Relaxed structures from a DFT study of SiH2CH3 adsorbed on Si-terminated MnP-type RhSi(011) (axes b < a < c) precovered with 4.4 CH2CHCH2 per nm²

They can include metastable forms and reference structures, such as a clean host or a free molecule. Learned potentials proposed many of the starting structures, and made any amorphous part.

A slab (C22H40Rh48Si49), relaxed in rev-vdW-DF2 with the first 48 atoms held:
159
Lattice="13.2151 0 0 -5.5688 11.9845 0 0 0 25" pbc="T T F"
Si 12.645 1.027 6
Si 5.431 1.414 6
Si 7.949 4.023 6
Si 0.735 4.41 6
Si 3.253 7.019 6
Si 9.255 7.406 6
Si -1.443 10.016 6
Si 4.559 10.403 6
Rh 10.353 0.718 6.726
Rh 1.421 2.201 6.726
Rh 5.657 3.714 6.726
Rh 9.94 5.197 6.726
Rh 0.961 6.71 6.726
Rh 5.244 8.194 6.726
Rh -3.735 9.707 6.726
Rh 0.548 11.19 6.726
Rh 3.475 0.243 6.992
Rh 7.711 1.756 6.992
Rh -1.221 3.239 6.992
Rh 3.015 4.752 6.992
Rh 7.298 6.235 6.992
Rh -1.681 7.748 6.992
Rh 2.602 9.231 6.992
Rh 6.838 10.744 6.992
Si 3.701 2.543 7.718
Si 9.702 2.93 7.718
Si -0.995 5.539 7.718
Si 5.006 5.926 7.718
Si 7.524 8.535 7.718
Si 0.31 8.922 7.718
Si 2.828 11.531 7.718
Si -4.386 11.918 7.718
Si 0.161 2.173 8.795
Si 6.162 2.559 8.795
Si 8.68 5.169 8.795
Si 1.466 5.556 8.795
Si 3.984 8.165 8.795
Si -3.23 8.552 8.795
Si -0.712 11.161 8.795
Si 5.289 11.548 8.795
Rh 6.848 0.35 9.521
Rh 11.084 1.863 9.521
Rh 2.152 3.346 9.521
Rh 6.388 4.859 9.521
Rh -2.544 6.343 9.521
Rh 1.692 7.856 9.521
Rh 5.975 9.339 9.521
Rh -3.004 10.852 9.521
Rh 4.236 1.408 9.737
Rh 8.441 2.945 9.69
Rh -0.455 4.407 9.745
Rh 8.061 7.381 9.702
Rh -0.947 8.919 9.719
Rh 3.738 5.904 9.759
Rh 3.38 10.4 9.752
Rh 7.571 11.944 9.752
Si 9.121 0.734 10.437
Si 1.924 1.093 10.526
Si 4.449 3.688 10.536
Si 10.479 4.07 10.481
Si -0.245 6.687 10.527
Si 5.77 7.069 10.461
Si 8.212 9.727 10.465
Si 1.073 10.069 10.464
Si 5.622 0.45 11.694
Si 11.651 0.805 11.7
Si 0.93 3.369 11.69
Si 6.914 3.803 11.657
Si 9.489 6.381 11.692
Si 2.208 6.802 11.653
Si 4.79 9.382 11.73
Si -2.451 9.787 11.661
Rh 7.7 1.555 12.11
Rh 3.292 0.161 12.204
Rh 7.13 6.161 12.183
Rh -1.669 7.573 12.17
Rh 2.405 9.146 12.197
Rh -1.411 3.168 12.255
Rh 8.808 8.547 12.347
Rh 6.838 10.523 12.257
Rh 9.174 4.131 12.391
Rh 2.949 4.569 12.359
Rh 4.478 7.121 12.397
Rh -0.2 10.167 12.414
Rh 4.128 11.561 12.43
Rh 0.628 1.073 12.617
Rh 5.013 2.582 12.622
Rh 0.318 5.627 12.707
Si 9.837 1.976 13.201
Si 1.842 11.314 13.213
Si 2.753 2.269 13.333
Si 5.252 5.009 13.262
Si -2.039 5.335 13.335
Si 6.548 8.27 13.284
Si -4.1 10.827 13.298
Si 0.415 8.046 13.376
H 0.333 5.275 14.38
Si 2.09 5.355 14.4
H 7.099 2.933 14.464
H 0.056 2.893 14.631
H 3.013 7.745 14.641
H 12.013 0.745 14.698
C 0.595 1.945 14.742
C 6.043 3.037 14.737
C 9.541 0 14.757
C -0.124 0.756 14.796
H 5.733 0.907 14.772
H -3.319 9.107 14.776
C 5.283 1.893 14.895
H 4.832 11.32 14.884
H 8.567 5.727 15.045
C 2.638 11.387 15.005
C 9.738 1.438 15.051
C 2.047 1.995 15.09
C 5.58 4.42 15.07
C -3.606 10.142 15.065
C -2.456 5.568 15.21
C 6.531 8.175 15.219
H -1.11 8.35 15.16
H -1.57 10.946 15.161
C 2.873 6.841 15.258
C -0.025 8.161 15.284
H 2.719 10.34 15.332
H -5.253 11.888 15.31
H 2.391 1.003 15.414
H -2.267 6.634 15.419
H 4.357 1.931 15.465
H 8.864 1.917 15.514
H 5.992 7.261 15.513
H 7.601 8.008 15.454
H 10.639 1.692 15.625
H 2.008 4.447 15.584
H 6.343 5.014 15.593
C 9.365 5.218 15.603
H 3.869 6.502 15.587
H 4.651 4.4 15.66
H -4.482 10.041 15.725
H 2.038 11.967 15.726
H -1.723 4.986 15.798
H 0.069 7.169 15.752
H 0.443 10.246 15.755
H 6.533 10.303 15.768
C -2.464 10.772 15.777
H 2.29 2.732 15.867
C 6.018 9.355 15.962
H 2.317 7.119 16.164
C 0.527 9.229 16.151
C 9.039 4.359 16.576
H 8 4.146 16.837
C 4.996 9.353 16.827
H 4.444 8.441 17.063
C -2.45 11.125 17.067
H 9.807 3.843 17.159
H 4.676 10.267 17.33
C 1.064 9.06 17.364
H -1.566 11.57 17.527
H -3.322 10.976 17.71
H 1.14 8.073 17.828
H 1.431 9.906 17.947

A slab (C22H40Rh48Si49), relaxed in rev-vdW-DF2 with the first 48 atoms held:
159
Lattice="13.2151 0 0 -5.5688 11.9845 0 0 0 25" pbc="T T F"
Si 12.645 1.027 6
Si 5.431 1.414 6
Si 7.949 4.023 6
Si 0.735 4.41 6
Si 3.253 7.019 6
Si 9.255 7.406 6
Si -1.443 10.016 6
Si 4.559 10.403 6
Rh 10.353 0.718 6.726
Rh 1.421 2.201 6.726
Rh 5.657 3.714 6.726
Rh 9.94 5.197 6.726
Rh 0.961 6.71 6.726
Rh 5.244 8.194 6.726
Rh -3.735 9.707 6.726
Rh 0.548 11.19 6.726
Rh 3.475 0.243 6.992
Rh 7.711 1.756 6.992
Rh -1.221 3.239 6.992
Rh 3.015 4.752 6.992
Rh 7.298 6.235 6.992
Rh -1.681 7.748 6.992
Rh 2.602 9.231 6.992
Rh 6.838 10.744 6.992
Si 3.701 2.543 7.718
Si 9.702 2.93 7.718
Si -0.995 5.539 7.718
Si 5.006 5.926 7.718
Si 7.524 8.535 7.718
Si 0.31 8.922 7.718
Si 2.828 11.531 7.718
Si -4.386 11.918 7.718
Si 0.161 2.173 8.795
Si 6.162 2.559 8.795
Si 8.68 5.169 8.795
Si 1.466 5.556 8.795
Si 3.984 8.165 8.795
Si -3.23 8.552 8.795
Si -0.712 11.161 8.795
Si 5.289 11.548 8.795
Rh 6.848 0.35 9.521
Rh 11.084 1.863 9.521
Rh 2.152 3.346 9.521
Rh 6.388 4.859 9.521
Rh -2.544 6.343 9.521
Rh 1.692 7.856 9.521
Rh 5.975 9.339 9.521
Rh -3.004 10.852 9.521
Rh 4.22 1.381 9.722
Rh 8.436 2.926 9.696
Rh 8.053 7.391 9.704
Rh -0.954 8.914 9.741
Rh -0.464 4.402 9.78
Rh 3.731 5.918 9.75
Rh 3.366 10.389 9.847
Rh 7.576 11.943 9.767
Si 4.418 3.722 10.427
Si 9.121 0.719 10.49
Si 1.953 1.088 10.459
Si 10.468 4.054 10.474
Si -0.258 6.716 10.49
Si 5.76 7.069 10.466
Si 8.226 9.71 10.476
Si 1.079 10.051 10.488
Si 5.62 0.434 11.61
Si 0.904 3.376 11.627
Si 9.442 6.383 11.647
Si 11.548 0.725 11.671
Si 6.934 3.795 11.681
Si 2.234 6.838 11.672
Si 4.765 9.356 11.681
Si -2.471 9.773 11.653
Rh 7.681 1.585 12.136
Rh 7.128 6.125 12.145
Rh 3.3 0.11 12.222
Rh -1.743 7.562 12.245
Rh 6.8 10.498 12.225
Rh 4.952 2.598 12.347
Rh -1.399 3.056 12.341
Rh 2.928 4.561 12.332
Rh 0.588 1.098 12.441
Rh 9.194 4.106 12.385
Rh 4.507 7.086 12.432
Rh 8.808 8.566 12.407
Rh -0.189 10.149 12.396
Rh 2.444 9.093 12.505
Rh 0.271 5.572 12.553
Rh 4.048 11.52 12.617
Si 2.701 2.252 13.216
Si -2.063 5.294 13.218
Si -4.223 10.877 13.234
Si 9.786 1.913 13.264
Si 5.251 4.873 13.268
Si 0.438 7.963 13.263
Si 6.58 8.171 13.302
Si 1.633 11.496 13.331
H 0.199 5.296 14.243
Si 1.807 4.822 14.379
C 3.309 0.042 14.458
C -0.279 1.523 14.506
C 11.958 2.592 14.544
C -1.829 7.519 14.492
H 5.787 10.23 14.477
H 3.882 8.237 14.609
C 3.132 9.034 14.556
C 4.937 10.896 14.603
H -1.274 11.591 14.632
H 12.539 0.52 14.677
H -2.595 8.276 14.694
H 5.89 0.9 14.795
C 3.638 10.386 14.754
C 3.199 1.496 14.903
H -0.848 3.527 14.944
C -2.295 6.124 14.913
C -3.378 11.108 14.922
C 10.528 2.295 14.981
C -0.435 7.952 14.964
C 6.721 0.234 15.086
H 0.634 1.726 15.066
H 1.395 3.552 15.064
H 5.168 11.814 15.134
H 4.187 1.909 15.175
C 5.523 4.67 15.169
H 7.719 4.923 15.15
H 9.85 6.133 15.174
H 2.278 8.823 15.21
H 7.557 0.907 15.345
H 10.042 3.229 15.308
C 6.56 8.075 15.253
H -2.996 10.148 15.302
H 2.976 11.021 15.339
H -0.462 8.977 15.366
H 6.743 7.009 15.451
H 4.808 3.93 15.562
C 6.91 4.329 15.6
H 5.229 5.651 15.585
H 2.836 6.801 15.616
H 5.544 8.307 15.614
H -0.02 7.291 15.741
H -4.016 11.556 15.702
H 2.529 1.637 15.767
H 10.456 1.569 15.809
H -1.726 5.701 15.758
C 2.377 5.839 15.864
H 7.469 9.978 15.911
C 7.567 8.889 15.984
H -0.153 10.794 16.155
C 0.775 11.371 16.246
H 3.107 5.241 16.428
C 7.218 3.364 16.473
H 1.518 6.015 16.53
C 8.56 8.382 16.726
H 8.251 3.162 16.762
H 8.682 7.303 16.85
H 6.447 2.742 16.937
H -3.947 9.025 17.252
C 1.468 11.269 17.387
H 2.389 11.836 17.55
H 1.138 10.622 18.201

A slab (C22H40Rh48Si49), relaxed in rev-vdW-DF2 with the first 48 atoms held:
159
Lattice="13.2151 0 0 -5.5688 11.9845 0 0 0 25" pbc="T T F"
Si 12.645 1.027 6
Si 5.431 1.414 6
Si 7.949 4.023 6
Si 0.735 4.41 6
Si 3.253 7.019 6
Si 9.255 7.406 6
Si -1.443 10.016 6
Si 4.559 10.403 6
Rh 10.353 0.718 6.726
Rh 1.421 2.201 6.726
Rh 5.657 3.714 6.726
Rh 9.94 5.197 6.726
Rh 0.961 6.71 6.726
Rh 5.244 8.194 6.726
Rh -3.735 9.707 6.726
Rh 0.548 11.19 6.726
Rh 3.475 0.243 6.992
Rh 7.711 1.756 6.992
Rh -1.221 3.239 6.992
Rh 3.015 4.752 6.992
Rh 7.298 6.235 6.992
Rh -1.681 7.748 6.992
Rh 2.602 9.231 6.992
Rh 6.838 10.744 6.992
Si 3.701 2.543 7.718
Si 9.702 2.93 7.718
Si -0.995 5.539 7.718
Si 5.006 5.926 7.718
Si 7.524 8.535 7.718
Si 0.31 8.922 7.718
Si 2.828 11.531 7.718
Si -4.386 11.918 7.718
Si 0.161 2.173 8.795
Si 6.162 2.559 8.795
Si 8.68 5.169 8.795
Si 1.466 5.556 8.795
Si 3.984 8.165 8.795
Si -3.23 8.552 8.795
Si -0.712 11.161 8.795
Si 5.289 11.548 8.795
Rh 6.848 0.35 9.521
Rh 11.084 1.863 9.521
Rh 2.152 3.346 9.521
Rh 6.388 4.859 9.521
Rh -2.544 6.343 9.521
Rh 1.692 7.856 9.521
Rh 5.975 9.339 9.521
Rh -3.004 10.852 9.521
Rh 4.241 1.394 9.703
Rh 8.452 2.943 9.744
Rh 8.06 7.403 9.738
Rh -0.953 8.935 9.693
Rh 3.371 10.402 9.747
Rh -0.448 4.411 9.755
Rh 3.75 5.947 9.758
Rh 7.56 11.885 9.757
Si 1.952 1.075 10.445
Si -0.275 6.727 10.421
Si 9.13 0.702 10.529
Si 4.399 3.726 10.483
Si 10.436 4.1 10.508
Si 5.751 7.082 10.515
Si 8.273 9.675 10.536
Si 1.082 10.066 10.466
Si 11.616 0.765 11.627
Si 5.673 0.395 11.693
Si 0.969 3.373 11.71
Si 6.941 3.783 11.696
Si 9.431 6.392 11.672
Si 2.264 6.788 11.689
Si 4.758 9.343 11.683
Si -2.476 9.788 11.65
Rh -1.697 7.523 12.103
Rh 3.307 0.17 12.171
Rh 7.732 1.56 12.213
Rh -1.408 3.134 12.171
Rh 7.095 6.134 12.193
Rh 2.401 9.15 12.229
Rh 3.011 4.52 12.257
Rh 0.642 1.111 12.368
Rh 4.988 2.55 12.387
Rh 0.327 5.557 12.405
Rh -0.223 10.123 12.38
Rh 6.777 10.53 12.384
Rh 9.19 4.161 12.595
Rh 4.444 7.067 12.617
Rh 8.857 8.553 12.606
Rh 4.139 11.569 12.681
Si -1.92 5.305 13.198
Si 0.426 7.967 13.182
Si -4.146 11.009 13.247
Si 9.941 1.958 13.289
Si 2.69 2.272 13.283
Si 6.613 8.213 13.342
Si 1.787 11.303 13.326
Si 5.227 4.815 13.356
H -2.228 9.067 14.427
Si 5.874 11.241 14.43
H 4.142 11.269 14.376
H 2.509 7.294 14.579
H 4.133 9.014 14.586
H 7.576 2.956 14.673
H 8.066 5.423 14.716
C 0.201 5.954 14.707
C 3.536 6.991 14.717
H 9.776 7.001 14.74
C 4.501 7.991 14.724
C -3.278 9.119 14.731
H 12.404 1.602 14.838
C 8.587 3.322 14.841
C 8.851 4.678 14.832
H 5.64 2.226 14.903
H 1.104 5.367 14.893
C 9.243 7.937 14.879
C -1.106 5.285 14.974
C 0.272 7.41 15.018
C 5.938 7.875 15.114
C -3.796 10.47 15.067
H -0.749 11.781 15.087
C 2.416 2.1 15.187
C 9.63 2.311 15.156
H -0.976 4.223 15.236
C 5.554 4.428 15.246
H 3.683 6.029 15.193
C 1.434 11.493 15.218
H 1.618 1.359 15.33
H 9.759 5.02 15.323
C 12.183 0.69 15.412
H 6.212 6.849 15.389
H -0.673 7.809 15.412
H 7.274 0.55 15.471
H 3.359 1.627 15.515
H 6.548 4.843 15.47
H 8.322 7.906 15.459
H 5.747 10.28 15.567
H -3.058 11.11 15.569
C 0.027 11.215 15.622
H 9.25 1.444 15.713
H 10.491 2.758 15.668
C 5.54 2.991 15.691
H 1.089 7.71 15.688
H -4.722 10.412 15.659
H -0.09 0.306 15.829
H -1.671 5.805 15.768
H 2.135 10.831 15.757
H 2.862 4.135 15.9
H 4.885 4.999 15.907
H 6.224 8.566 15.918
C 2.151 3.309 16.009
H 11.538 0.932 16.27
C -0.339 10.343 16.57
H -1.386 10.178 16.83
C 1.137 3.449 16.872
C 5.427 2.592 16.961
H 0.409 2.651 17.033
H 0.403 9.764 17.126
H 5.432 1.533 17.23
H 1.003 4.366 17.449
H 5.31 3.312 17.776

A slab (C22H40Rh48Si49), relaxed in rev-vdW-DF2 with the first 48 atoms held:
159
Lattice="13.2151 0 0 -5.5688 11.9845 0 0 0 25" pbc="T T F"
Si 12.645 1.027 6
Si 5.431 1.414 6
Si 7.949 4.023 6
Si 0.735 4.41 6
Si 3.253 7.019 6
Si 9.255 7.406 6
Si -1.443 10.016 6
Si 4.559 10.403 6
Rh 10.353 0.718 6.726
Rh 1.421 2.201 6.726
Rh 5.657 3.714 6.726
Rh 9.94 5.197 6.726
Rh 0.961 6.71 6.726
Rh 5.244 8.194 6.726
Rh -3.735 9.707 6.726
Rh 0.548 11.19 6.726
Rh 3.475 0.243 6.992
Rh 7.711 1.756 6.992
Rh -1.221 3.239 6.992
Rh 3.015 4.752 6.992
Rh 7.298 6.235 6.992
Rh -1.681 7.748 6.992
Rh 2.602 9.231 6.992
Rh 6.838 10.744 6.992
Si 3.701 2.543 7.718
Si 9.702 2.93 7.718
Si -0.995 5.539 7.718
Si 5.006 5.926 7.718
Si 7.524 8.535 7.718
Si 0.31 8.922 7.718
Si 2.828 11.531 7.718
Si -4.386 11.918 7.718
Si 0.161 2.173 8.795
Si 6.162 2.559 8.795
Si 8.68 5.169 8.795
Si 1.466 5.556 8.795
Si 3.984 8.165 8.795
Si -3.23 8.552 8.795
Si -0.712 11.161 8.795
Si 5.289 11.548 8.795
Rh 6.848 0.35 9.521
Rh 11.084 1.863 9.521
Rh 2.152 3.346 9.521
Rh 6.388 4.859 9.521
Rh -2.544 6.343 9.521
Rh 1.692 7.856 9.521
Rh 5.975 9.339 9.521
Rh -3.004 10.852 9.521
Rh 4.221 1.382 9.726
Rh 8.437 2.925 9.702
Rh 3.731 5.916 9.749
Rh 8.052 7.39 9.704
Rh -0.957 8.913 9.734
Rh -0.465 4.402 9.779
Rh 3.368 10.391 9.84
Rh 7.577 11.944 9.768
Si 4.42 3.721 10.432
Si 9.119 0.721 10.495
Si 1.958 1.087 10.459
Si 10.464 4.055 10.483
Si -0.259 6.715 10.486
Si 5.763 7.066 10.464
Si 8.225 9.708 10.477
Si 1.081 10.055 10.474
Si 5.621 0.437 11.62
Si 0.905 3.38 11.625
Si 9.44 6.38 11.648
Si 11.548 0.732 11.669
Si 6.94 3.79 11.686
Si 2.233 6.831 11.664
Si 4.766 9.352 11.672
Si -2.479 9.771 11.652
Rh 3.295 0.102 12.227
Rh 7.685 1.583 12.153
Rh 7.124 6.119 12.151
Rh -1.744 7.566 12.239
Rh 6.794 10.501 12.222
Rh -1.393 3.062 12.338
Rh 2.925 4.56 12.332
Rh 0.588 1.101 12.434
Rh 4.956 2.601 12.357
Rh 9.2 4.106 12.405
Rh 4.504 7.083 12.425
Rh 8.799 8.562 12.408
Rh -0.192 10.145 12.372
Rh 2.447 9.091 12.477
Rh 0.27 5.579 12.554
Rh 4.053 11.518 12.616
Si 2.704 2.247 13.218
Si -2.063 5.308 13.231
Si 0.442 7.97 13.245
Si -4.241 10.874 13.226
Si 9.801 1.907 13.274
Si 5.25 4.878 13.274
Si 6.571 8.159 13.307
Si 1.651 11.481 13.316
H 0.182 5.282 14.236
Si 1.798 4.836 14.38
C 3.263 0.01 14.47
C -0.241 1.522 14.5
C 11.992 2.587 14.537
C -1.811 7.565 14.481
C 3.13 9.027 14.528
H 5.818 10.215 14.451
H 3.858 8.209 14.591
C 4.964 10.873 14.587
H 12.575 0.521 14.682
H -2.597 8.303 14.677
C 3.663 10.368 14.737
H -1.35 11.506 14.667
H 5.69 0.509 14.838
H 8.029 5.369 14.837
C 3.212 1.472 14.9
H -0.819 3.525 14.935
C -2.242 6.166 14.924
C -0.429 8.04 14.945
C -3.458 11.118 14.935
C 10.574 2.269 14.981
H 0.669 1.728 15.065
H 4.224 1.853 15.133
H 1.408 3.558 15.066
H 5.191 11.788 15.126
C 1.043 11.954 15.104
C 5.325 4.681 15.195
H 9.924 6.176 15.243
H 2.265 8.83 15.174
H 10.081 3.189 15.332
C 6.506 8.071 15.258
H -0.471 9.092 15.282
H 3.028 11.023 15.329
H 7.689 1.85 15.375
H -3.108 10.167 15.361
H 4.5 4 15.452
H 6.625 7 15.476
H 5.021 5.675 15.573
H 5.5 8.368 15.596
C 7.81 4.681 15.66
H -1.628 5.75 15.742
H 2.757 6.831 15.665
H 0.764 11.062 15.693
H -4.114 11.608 15.672
H 10.512 1.523 15.789
H 2.579 1.645 15.787
H -0.019 7.433 15.767
C 7.471 0.901 15.877
C 6.569 4.245 15.899
C 2.283 5.87 15.887
H 7.488 9.938 15.907
C 7.543 8.846 15.99
H 8.647 4.353 16.28
H 2.967 5.281 16.513
H 1.376 6.053 16.485
H 6.423 3.524 16.713
C 8.513 8.308 16.74
H 8.592 7.226 16.874
C 7.976 0.674 17.097
H -3.972 8.929 17.262
H 8.601 1.413 17.602
H 2.205 11.73 17.641

A slab (C22H40Rh48Si49), relaxed in rev-vdW-DF2 with the first 48 atoms held:
159
Lattice="13.2151 0 0 -5.5688 11.9845 0 0 0 25" pbc="T T F"
Si 12.645 1.027 6
Si 5.431 1.414 6
Si 7.949 4.023 6
Si 0.735 4.41 6
Si 3.253 7.019 6
Si 9.255 7.406 6
Si -1.443 10.016 6
Si 4.559 10.403 6
Rh 10.353 0.718 6.726
Rh 1.421 2.201 6.726
Rh 5.657 3.714 6.726
Rh 9.94 5.197 6.726
Rh 0.961 6.71 6.726
Rh 5.244 8.194 6.726
Rh -3.735 9.707 6.726
Rh 0.548 11.19 6.726
Rh 3.475 0.243 6.992
Rh 7.711 1.756 6.992
Rh -1.221 3.239 6.992
Rh 3.015 4.752 6.992
Rh 7.298 6.235 6.992
Rh -1.681 7.748 6.992
Rh 2.602 9.231 6.992
Rh 6.838 10.744 6.992
Si 3.701 2.543 7.718
Si 9.702 2.93 7.718
Si -0.995 5.539 7.718
Si 5.006 5.926 7.718
Si 7.524 8.535 7.718
Si 0.31 8.922 7.718
Si 2.828 11.531 7.718
Si -4.386 11.918 7.718
Si 0.161 2.173 8.795
Si 6.162 2.559 8.795
Si 8.68 5.169 8.795
Si 1.466 5.556 8.795
Si 3.984 8.165 8.795
Si -3.23 8.552 8.795
Si -0.712 11.161 8.795
Si 5.289 11.548 8.795
Rh 6.848 0.35 9.521
Rh 11.084 1.863 9.521
Rh 2.152 3.346 9.521
Rh 6.388 4.859 9.521
Rh -2.544 6.343 9.521
Rh 1.692 7.856 9.521
Rh 5.975 9.339 9.521
Rh -3.004 10.852 9.521
Rh 4.234 1.388 9.701
Rh 8.437 2.925 9.705
Rh -0.448 4.402 9.738
Rh 3.749 5.949 9.749
Rh 8.064 7.399 9.722
Rh -0.951 8.932 9.696
Rh 3.356 10.394 9.805
Rh 7.565 11.899 9.761
Si 10.461 4.08 10.448
Si -0.288 6.724 10.441
Si 9.134 0.71 10.522
Si 1.95 1.071 10.467
Si 4.405 3.723 10.451
Si 5.778 7.084 10.461
Si 8.283 9.675 10.54
Si 1.072 10.059 10.512
Si 11.613 0.816 11.638
Si 5.658 0.371 11.692
Si 0.931 3.356 11.719
Si 6.907 3.799 11.681
Si 9.421 6.45 11.696
Si 2.181 6.755 11.686
Si 4.75 9.394 11.666
Si -2.464 9.773 11.665
Rh -1.716 7.54 12.123
Rh 3.316 0.148 12.177
Rh 7.707 1.587 12.164
Rh -1.448 3.14 12.183
Rh 2.982 4.511 12.196
Rh 7.084 6.157 12.175
Rh 6.765 10.56 12.337
Rh 0.665 1.101 12.418
Rh 4.982 2.552 12.357
Rh 9.158 4.167 12.373
Rh 0.232 5.505 12.415
Rh 4.396 7.055 12.433
Rh 2.482 9.081 12.449
Rh -0.184 10.081 12.437
Rh 8.793 8.575 12.638
Rh 4.157 11.658 12.669
Si -2.055 5.309 13.205
Si 0.412 7.87 13.246
Si 2.732 2.268 13.28
Si 5.204 4.868 13.268
Si 6.482 8.245 13.284
Si -4.112 10.962 13.252
Si 1.783 11.363 13.312
Si 9.796 2.063 13.36
Si 6.038 11.409 14.391
H 4.373 11.565 14.417
C 4.165 7.718 14.527
C 3.255 8.849 14.519
H 0.241 1.13 14.592
H -2.396 8.801 14.554
C -0.01 5.754 14.701
H 0.696 4.921 14.777
H 3.701 6.768 14.84
C -3.447 9.002 14.788
H 3.739 9.788 14.784
H 7.787 4.599 14.856
H 9.255 6.907 14.858
C 8.902 7.935 14.939
H 11.935 1.905 15.019
C -1.428 5.423 15.028
C 0.51 7.1 15.028
C 5.591 7.939 14.961
H -0.86 11.59 14.988
C 12.48 0.959 15.102
C 5.603 4.485 15.134
H 2.323 8.719 15.072
C -3.811 10.427 15.078
C 2.758 2.215 15.219
H 8.322 2.49 15.168
H 5.451 3.39 15.187
C 1.335 11.629 15.175
H 6.97 0.735 15.338
C 9.419 2.376 15.261
H 6.032 7.005 15.335
H 3.837 2.074 15.427
H 1.556 7.051 15.36
H 9.811 3.382 15.483
H -1.512 4.428 15.495
H 7.965 8.075 15.477
C -0.023 11.133 15.534
H 2.25 1.302 15.566
H 2.695 4.372 15.639
C 6.991 4.798 15.587
H -1.928 6.184 15.645
H 6.022 10.487 15.573
H -3.002 10.989 15.564
H 5.691 8.711 15.741
H -4.728 10.496 15.683
H 4.855 4.934 15.81
H -0.095 7.662 15.756
H 2.099 11.148 15.808
C 2.251 3.414 15.938
H 12.698 0.772 16.165
H 9.269 0.453 16.334
C 9.699 1.458 16.394
C -0.275 10.195 16.457
H -1.291 9.865 16.684
C 7.328 5.296 16.782
C 1.31 3.412 16.891
H 8.371 5.485 17.045
H 0.533 9.735 17.033
H 0.838 2.486 17.227
H 0.983 4.337 17.369
C 10.389 1.784 17.494
H 6.576 5.527 17.541
H 10.829 2.777 17.619
H 10.538 1.07 18.305

A slab (C21H35Rh48Si48), relaxed in rev-vdW-DF2 with the first 48 atoms held:
152
Lattice="13.2151 0 0 -5.5688 11.9845 0 0 0 25" pbc="T T F"
Si 12.645 1.027 6
Si 5.431 1.414 6
Si 7.949 4.023 6
Si 0.735 4.41 6
Si 3.253 7.019 6
Si 9.255 7.406 6
Si -1.443 10.016 6
Si 4.559 10.403 6
Rh 10.353 0.718 6.726
Rh 1.421 2.201 6.726
Rh 5.657 3.714 6.726
Rh 9.94 5.197 6.726
Rh 0.961 6.71 6.726
Rh 5.244 8.194 6.726
Rh -3.735 9.707 6.726
Rh 0.548 11.19 6.726
Rh 3.475 0.243 6.992
Rh 7.711 1.756 6.992
Rh -1.221 3.239 6.992
Rh 3.015 4.752 6.992
Rh 7.298 6.235 6.992
Rh -1.681 7.748 6.992
Rh 2.602 9.231 6.992
Rh 6.838 10.744 6.992
Si 3.701 2.543 7.718
Si 9.702 2.93 7.718
Si -0.995 5.539 7.718
Si 5.006 5.926 7.718
Si 7.524 8.535 7.718
Si 0.31 8.922 7.718
Si 2.828 11.531 7.718
Si -4.386 11.918 7.718
Si 0.161 2.173 8.795
Si 6.162 2.559 8.795
Si 8.68 5.169 8.795
Si 1.466 5.556 8.795
Si 3.984 8.165 8.795
Si -3.23 8.552 8.795
Si -0.712 11.161 8.795
Si 5.289 11.548 8.795
Rh 6.848 0.35 9.521
Rh 11.084 1.863 9.521
Rh 2.152 3.346 9.521
Rh 6.388 4.859 9.521
Rh -2.544 6.343 9.521
Rh 1.692 7.856 9.521
Rh 5.975 9.339 9.521
Rh -3.004 10.852 9.521
Rh 8.437 2.943 9.691
Rh -0.462 4.387 9.712
Rh 3.742 5.928 9.72
Rh 8.066 7.386 9.709
Rh -0.952 8.934 9.714
Rh 3.382 10.403 9.746
Rh 4.243 1.414 9.762
Rh 7.576 11.947 9.758
Si 9.118 0.735 10.444
Si 4.435 3.704 10.53
Si 10.466 4.077 10.468
Si -0.279 6.716 10.461
Si 5.776 7.069 10.462
Si 8.22 9.729 10.478
Si 1.063 10.076 10.479
Si 1.942 1.072 10.566
Si 5.622 0.419 11.717
Si 11.668 0.795 11.717
Si 0.959 3.362 11.678
Si 6.909 3.803 11.679
Si 9.495 6.403 11.711
Si 2.238 6.785 11.713
Si 4.82 9.391 11.732
Si -2.437 9.826 11.699
Rh 7.702 1.55 12.122
Rh -1.416 3.157 12.208
Rh 3.028 4.576 12.21
Rh 7.135 6.161 12.185
Rh -1.658 7.585 12.18
Rh 2.443 9.148 12.161
Rh 3.302 0.187 12.295
Rh 6.859 10.536 12.273
Rh 9.18 4.14 12.392
Rh 0.289 5.558 12.384
Rh 4.5 7.14 12.403
Rh 8.823 8.57 12.371
Rh 4.133 11.557 12.431
Rh -0.173 10.123 12.467
Rh 0.652 1.104 12.644
Rh 5.018 2.57 12.624
Si 9.845 1.974 13.196
Si 1.848 11.289 13.221
Si 2.717 2.399 13.319
Si 5.208 5.024 13.262
Si -1.989 5.329 13.266
Si 0.529 7.896 13.28
Si 6.561 8.271 13.296
Si -4.103 10.852 13.344
H -0.233 2.974 14.511
H 7.054 2.97 14.507
C 0.501 2.187 14.729
C 5.988 3.061 14.746
H 12.215 0.637 14.838
H 5.724 0.924 14.785
C 3.973 11.957 14.756
C 0.056 0.882 14.898
C 5.246 1.899 14.881
H -3.17 9.237 14.889
H 4.823 11.277 14.871
C 9.776 1.409 15.041
C 2.628 11.382 15.011
C 1.9 2.611 15.055
C 5.509 4.439 15.072
H 8.806 5.958 15.116
C -3.569 10.244 15.123
C -2.243 5.561 15.169
C 0.838 7.641 15.173
C 6.557 8.151 15.229
H -1.579 11.154 15.239
H 2.687 10.334 15.338
H 4.302 1.912 15.423
H 1.962 3.655 15.396
H -1.939 6.601 15.376
H 0.534 6.597 15.375
H 1.924 7.711 15.355
H 0.679 0.19 15.46
H 8.932 1.905 15.541
H 6.074 7.195 15.484
H 7.631 8.059 15.48
H 10.706 1.634 15.581
H 4.558 4.434 15.629
H 6.259 5.033 15.612
C 9.565 5.334 15.605
H -1.547 4.894 15.709
H 2.024 11.972 15.718
H 2.337 1.938 15.808
H -4.452 10.1 15.768
C -2.519 11.052 15.797
H -1.014 8.633 15.853
H 6.443 10.236 15.927
C 0.069 8.59 16.027
C 5.936 9.265 15.988
C 9.176 4.442 16.525
C 4.822 9.163 16.725
H 8.128 4.324 16.805
H 4.293 8.212 16.823
H 9.9 3.807 17.043
C 0.585 9.387 16.97
C -2.638 11.648 16.991
H 1.652 9.378 17.204
H 4.411 10.019 17.262
H 3.749 0.244 17.423
H -0.05 10.061 17.547
H -3.551 11.563 17.587
